Computed values

r2SCAN-D4/SMD//B3LYP-D4 predicts that hydrolysis of the Ge–O bond in the GeO2 cluster model Ge(OH)3-OGe(OH)3 by H2O in aqueous solution (2 further explicit waters, in pure water, associative path) (remark: this method missed its lab check) has a Gibbs free energy of association of the separated reactants into the reactant complex at 25 °C of -3.4 kJ/mol, a Gibbs free energy of the first transition state (Ge-O bond formation) relative to the separated reactants at 25 °C of 24.0 kJ/mol, a Gibbs free energy at 25 °C of adduct intermediate Int1 referenced to the infinitely separated reactants of 15.0 kJ/mol, a Gibbs free energy of the second intermediate (adduct) relative to the separated reactants at 25 °C of 41.0 kJ/mol and a G(product complex) − G(separated reactants) at 25 °C of 1.5 kJ/mol.
optB88-vdW//rev-vdW-DF2 predicts that the decomposition Al(C2H5)2* → Al(C2H5)* + C2H5* on CuAl(001) in its η2 phase (Al/Cu-terminated, axes b < c < a) (remark: the same calculation in rev-vdW-DF2 missed its lab check) has a forward activation barrier from the adsorbed reactant of 0.26 eV.
PBE0-D3(BJ)/SMD//B3LYP-D4 predicts that the aqueous cleavage of the W-O bond of WO2(OH)-OWO2OH (a cluster model of WO3) by water (helped by NH3) (3 further explicit waters, etchant at 1 mol/L, hydrolysis) (remark: this method missed its lab check; the vibrations don't confirm a saddle; includes the metal's uptake of water; the metal may hold too few waters; forms with a further bridge, which can be much lower, were left out) has a Gibbs energy of the activated complex for tungsten–oxygen bond rupture minus that of the isolated reactants at 25 °C of -33.1 kJ/mol.
r2SCAN+rVV10 gives the removal of one surface atom as HfF(g) on F-covered HfN(100) at a coverage of 4.9 F atoms/nm², starting from the clean surface (0.81 nm² cell) (remark: not checked against measurements; an upper bound; r2SCAN+rVV10's magnetism here may be an artefact) an energy of removal at the most favourable site found, using surface ligands where any are needed of 7.84 eV.
rev-vdW-DF2 gives Rh(EtCp)(chd) adsorbed on Rh(111) precovered with 5.7 NH per nm² (1.57 nm² cell, chd: 1,3-cyclohexadiene) a longest intra-adsorbate C-C bond length of 1.54 Å and a longest rhodium-carbon bond length in the adsorbate of 2.29 Å.
CCSD(T)//ωB97X-D3(BJ) gives the gas-phase dissociative ionization e⁻ + MoEtCl4 → MoEtCl3⁺ (rearranged) + Cl + 2 e⁻ (remark: not checked against measurements; some of this molecule's thresholds have a large triples correction) a thermochemical threshold E_th(0 K) of 10.34 eV.
r2SCAN-D4/SMD//B3LYP-D4 predicts that the oxidation by aqueous H2SO5 of the Si–Si bond in silicon modeled as a SiH2F–SiH3 cluster (3 further explicit waters, etchant at 1 mol/L, its parts already together, multistep oxidation) (remark: this method missed its lab check) has a Gibbs free energy of association of the separated reactants into the reactant complex at 25 °C of 28.1 kJ/mol, a Gibbs free energy of the first transition state (Si-O bond formation and H transfer) relative to the separated reactants at 25 °C of 77.2 kJ/mol, a relative Gibbs energy of the intermediate adduct (25 °C, separated reactants taken as zero) of 60.1 kJ/mol, a free energy of the second transition state (formation of the Si-O bond, cleavage of the Si-Si and O-O bonds and 2 hydrogen transfers) with respect to the isolated reactants at 25 °C of 49.4 kJ/mol and a G(product complex) − G(separated reactants) at 25 °C of -494.5 kJ/mol.
rev-vdW-DF2 with HSE06 band edges predicts that Pb on Ge's site in cristobalite-like GeSe2 (I-42d) (with the pure elements as reservoirs) (remark: not checked against measurements) has a ΔH_f (E_F = E_VBM + E_g/2) of 0.79 eV and a lowest-formation-energy charge state at midgap of 0.00 e.
rev-vdW-DF2 gives the reaction Ru(EtCp)(dmpd)* → Ru(EtCp)* + dmpd* on Ru(10-15) precovered with 1.2 (EtCp) per nm² (1.69 nm² cell, dmpd: 2,4-dimethylpentadienyl) a length of the breaking Ru-C bond in the transition state of 2.79 Å, an imaginary frequency of the transition state (magnitude, rigid slab) of 64 cm^-1, a q_ads(TS), net Bader charge of -0.44 e and a ZPE correction to the forward barrier of 0.01 eV.
HSE06 gives t-phase HfO2 (space group P42/nmc) with 3.12 cation% Ca and 3.12 cation% Mo (stress-free, one quasi-random Hf30CaMoO64 cell) (remark: not checked against measurements; the tetragonal cell is distorted, and is tetragonal only on average) a calculated VBM–CBM gap (counting any defect levels) of 3.96 eV.
LDA on r2SCAN+rVV10 geometries gives a free-standing (101) film of 6 cation layers cut from tetragonal (P42/nmc) ZrO2 (indexed on a 3.6 × 3.6 × 5.2 Å cell, with 2 H2O taken up on each face, doped with 2 La for Zr and 1 O vacancy per 45 Å² cell, dopants in the second cation layer) (remark: the same calculation in r2SCAN+rVV10 missed its lab check; includes a lasting rearrangement of the host) an E_seg(La) relative to mid-slab sites (negative if the segregated site is preferred) of -0.471 eV per La.
HSE06 ΔSCF on r2SCAN+rVV10 geometries gives an N atom (bonded to N) of intact adsorbed N2O on am-HfO2 with a surface F concentration of 6.7 at./nm² (coverage 0.84 per nm²) (remark: its lab check passed, but had no case like this; one small patch, and a learned potential made the glass; the surface is metastable, as it has a lower form; less sure, as electrons probably drifted into a level that the hole pulls down) a N 1s binding energy (referenced to the vacuum level of the adsorbate-free surface, calibrated to one measured line) of 408.52 eV.
TASK predicts that H_i near the Al2O3/InAs(001) interface with In termination (1.0 Å into the InAs from interface 2, the lower cation-terminated (001) face of InAs against Al2O3, bonded to 1 O at charge +1, bonded to 1 In at charge -1) (remark: one site in one model; one charge is only metastable; not converged with the cell's size; its depth differs with its charge; the same calculation in HSE06 missed its lab check) has an energy of the +1/-1 transition level relative to the valence-band edge of InAs of 1.21 eV.
HSE06 + one-dimensional multiphonon theory predicts that antisite Se on the Zn sublattice (SeZn) in sphalerite ZnSe (net spin 1 μB at charge +1 and 0 μB at charge 0) (remark: such values missed their lab check badly, and real capture can be far faster) has a direct MPE hole capture cross section at 300 K (initial charge 0) of 8.3e-16 cm², a direct MPE hole capture cross section at 150 K (initial charge 0) of 4.7e-16 cm², a direct MPE hole capture cross section at 450 K (initial charge 0) of 1.2e-15 cm², a hole capture coefficient C_p at 300 K by direct multiphonon capture, initial charge state 0 of 1e-08 cm³/s and an E_a(σ_p) near 300 K, q = 0 before capture of 0.02 eV.
HSE06 predicts that substitutional zinc (Zn_Al) near the interface in an amorphous Al2O3-on-InGaZnO4 stack, both layers amorphous (4.9 Å into the amorphous Al2O3 from interface 2, at a site bonded to 5 O) (remark: one site in one model; this method missed its lab check) has a Fermi level above the amorphous InGaZnO4 VBM at which charge states 0 and -1 have equal formation energy of 1.23 eV, a CTL (0/-1) depth below the a-InGaZnO4 CBM of 1.40 eV, a Fermi level above the amorphous Al2O3 VBM at which charge states 0 and -1 have equal formation energy of 0.92 eV and a CTL (0/-1) depth below the a-Al2O3 CBM of 4.51 eV.
RPBE gives a Ge dangling bond (backed by two Ge and one Si) near the interface of SiO2 on relaxed Si0.25Ge0.75(001) (0.5 Å into the Si0.25Ge0.75 from interface 2, total charge 0, reaction: Ge• + H2O → Ge-OH + H) (remark: one path at one site in one model; the released atom ends up bonded, not free; an end point may not be fully relaxed; more than one step, with one saddle converged; not checked against measurements) a forward activation energy of 1.97 eV.
LAK on r2SCAN geometries gives a Zn atom (bonded to 4 O; 3.75 Å from the defect) at interstitial H (charge +1; as a hydroxyl; nearest metals Zn at 2.4 Å, Zn at 2.5 Å, Zn at 2.5 Å, Zn at 2.6 Å and Zn at 2.6 Å) in amorphous Ga-Zn oxide (Ga:Zn = 1:5) (remark: such values missed their lab check; a learned potential made the glass) a zinc-67 quadrupolar coupling C_Q of 20.2 MHz.
HSE06 ΔSCF on r2SCAN geometries predicts that an In atom (with a share of the trapped electrons; neighbours O at 2.06, 2.11, 2.20 and 2.21 Å; nearest metal Zn at 3.06 Å; 2.06 Å from the defect) at an O vacancy (charge 0; the missing O was bonded to 3 In and 1 Zn; nearest metals In at 2.1 Å, Zn at 2.1 Å, In at 2.1 Å, In at 2.4 Å and In at 3.8 Å) in amorphous In-Zn oxide (In:Zn = 5:1) (remark: not checked against measurements; a learned potential made the glass; it may ionize in a larger cell) has an In 3d core-level shift (CLS) from the mean In binding energy in the pristine film of -0.59 eV.
RPBE on rescaled r2SCAN geometries predicts that the Cl interstitial (Cl_i) in WC (P-6m2) (most stable site, Cl taken from Cl2 gas) (remark: not checked against measurements; the small cell strains the interstitial, raising its energy) has an energy of solution ΔE_sol (ZPE not included) of 8.77 eV and a ZPE-corrected solution energy (ZPE from r2SCAN) of 8.83 eV.
HSE06-D3//r2SCAN+rVV10 gives Ti(OMe)4 adsorbed on bare monoclinic ZrO2(-111) (coverage 0.75 per nm², intact) (remark: not checked against measurements; counts from the monomer, though the vapour can be largely dimers) an E_ad (negative values indicate attraction to the surface) of -3.88 eV.
r2SCAN gives an O atom (neighbours Zn at 1.96 Å (which has 4 O), Zn at 1.99 Å (4 O), Zn at 1.99 Å (5 O), In at 2.19 Å (4 O); 2.51 Å from the defect) at an O vacancy with one H 2.9 Å away (charge -1; as H on metal; the missing O was bonded to 1 In and 3 Zn; the metals nearest to the vacant site are Zn at 1.5 Å, Zn at 1.6 Å, Zn at 1.9 Å, In at 2.7 Å and In at 2.9 Å) in amorphous In-Zn oxide (In:Zn = 1:2) (remark: such values missed their lab check; a learned potential made the glass; metals trap two of the electrons, and in HSE06 such forms are almost never as stable as charge +1) a ¹⁷O quadrupole coupling C_Q (eQV_zz/h) of -2.49 MHz and an EFG asymmetry parameter η of 0.53.
r2SCAN on r2SCAN+rVV10 geometries gives a surface Cu atom (bonded to H and 9 Cu, and to Si of the adsorbate; 0.1 Å above the adsorbate-free surface's top heavy atom) beside the adsorbed product of the step SiH3(NiPr2) → SiH3* + NiPr2* on Cu(111) (clean surface) (coverage 1.14 per nm²) (remark: the product may have lower forms) an initial-state Bader charge of Cu (no core hole) of 0.06 e and a Bader charge on Cu in the core-hole state, including the charge of the hole of 0.57 e.
HSE06 ΔSCF on r2SCAN+rVV10 geometries predicts that a surface Ga atom (bonded to 3 O, and to O of the adsorbate; 0.2 Å below the adsorbate-free surface's top heavy atom) beside reacted MoO2Cl2 (split into ClMoO2 (on Ga and O) and Cl (on Ga)) on clean β-Ga2O3(010) slab (coverage 0.73 per nm²) (remark: its lab check passed, but had no case like this; the surface is metastable, as it has a lower form; its calibration, in a metal, may not carry over; other products may be lower) has a Ga 2p3/2 binding energy (referenced to the vacuum level of the adsorbate-free surface, calibrated to one measured line) of 1123.05 eV.
B2GP-PLYP-D3(BJ)//ωB97X-D3(BJ) predicts that the gas-phase dissociative ionization e⁻ + NbCl4(OiPr) → NbCl3(OiPr) + Cl⁺ + 2 e⁻ (remark: not checked against measurements) has a thermochemical threshold E_th(0 K) of 16.24 eV.